1. aminated monoclinic HfO2(001), with 3.8 bridging NH2 and 3.8 bridging OH per nm², then modified (added HCl: 0.9 per nm²), recoil ejection of Cl from the surface, Cl recoil perpendicular to and away from the surface, site 0.25 Å below the outermost atom, 1 Cl–Hf surface bond, cell area 1.06 nm², 0 K: r²SCAN molecular dynamics (remark: not checked against measurements; it probably comes clear as an ion, and the cost of making it neutral is counted) minimum recoil energy for ejection 6.05 eV, recoil threshold energy normalised by the frozen-atom removal energy 1.09
2. fluorinated anatase TiO2(001), with 4.7 terminal F per nm², recoil ejection of F from the surface, kick along the outward normal to the F atom, which has 1 F-Ti bond to the surface and is outermost, 1.28 nm² cell at 0 K: r²SCAN molecular dynamics (remark: not checked against measurements) minimum recoil energy for ejection 6.98 eV, recoil threshold energy normalised by the frozen-atom removal energy 1.21
3. initially bare Al(111), then modified (added F: 7.3 per nm²), recoil ejection of AlF from the surface, kick along the outward normal to the group AlF as a whole with ligands that it shared with its neighbours, which has 7 Al-Al and 1 F-Al bonds to the surface and whose Al lies 4.69 Å below the highest atom, 0.83 nm² cell at 0 K: r²SCAN molecular dynamics (remark: this method missed its lab check on differences between elements' cohesive energies; the threshold for a recoil of one of its atoms alone could be quite different) minimum recoil energy for ejection 5.22 eV, recoil threshold energy normalised by the frozen-atom removal energy 1.25
4. F-modified H-Si(110) (originally one H on each top Si, 2.4 F/nm² in place of H), recoil ejection of SiF from the surface, whole SiF group kicked along the outward surface normal, 3 Si–Si bonds to the surface, group's Si atom 1.31 Å below the topmost atom, 1.25 nm² cell, 0 K: r²SCAN molecular dynamics (remark: this method missed its lab check on differences between elements' cohesive energies; a weaker kick sends it skimming sideways, and might free it in the end; the threshold for a recoil of one of its atoms alone could be quite different) minimum recoil energy for ejection 9.60 eV, recoil threshold energy normalised by the frozen-atom removal energy 1.45